## Sc5Ag4Tl (space group P4/mmm)
PET-OMat-S (machine-learned potential) results
mean atomic volume: 21.0 A^3/atom

## Y2BiO2 (space group #139)
HSE06 results
mean atomic volume: 20.1 A^3/atom

## YbPt (space group #221), biaxial ε∥ = +2.4%, (111) plane
r²SCAN+rVV10 results
density of states within about 0.2 eV of the Fermi energy: 0.234 states/eV per atom
mean Fermi speed: 3.124 10⁵ m/s
total energy per atom referenced to zero strain: 11.98 meV/atom
mean in-plane normal stress in the tension-positive convention: 3.956 GPa

## Ru2SiGe (space group #164)
r²SCAN+rVV10 results
remark: doubtful: it includes the strain energy of another functional's geometry
heat of formation: -0.43 eV atom⁻¹

## KHSe (space group #11), same cell size and shape as RbHSe
r²SCAN results
bulk modulus B0: 7 GPa

## Y4CoTe3 (space group Cmmm)
r²SCAN results
density of states within about 0.2 eV of the Fermi energy: 0.453 states/eV per atom

## SrSnSb2O8 (space group C2/m)
vdW-DF results
average electron effective mass: 0.39 m_0

## LiTiPtGa (space group F-43m)
HSE06 results
crystal density: 9.434 g/cm^3
mean nearest-neighbor separation: 2.634 Å
cell length a: 6.082 Å
mean Ti-site bond distance (CN = 8): 2.634 Å

## NaCl-type indium arsenide, same cell size and shape as InP
HSE06 results
calculated band-gap energy: 0.00 eV
measured: unstrained InAs (zincblende, F-43m): band gap 0.35 eV (298 K, direct)

## CaVO2 (space group #12)
PBEsol results
cell length a: 5.416 Å
b: 3.228 Å
c-axis length: 5.398 Å
crystal density: 4.615 g/cm^3
mean nearest-neighbor separation: 2.180 Å
conventional-cell β: 110.3 degrees

## HfZrAg (space group I4mm)
HSE06 results
density of states within about 0.2 eV of the Fermi energy: 0.330 states/eV per atom
mean Fermi speed: 5.465 10⁵ m/s

## Mn2FeSi (space group #216)
RPA@PBEsol results
remark: doubtful: it includes the strain energy of another functional's geometry
heat of formation: -0.30 eV atom⁻¹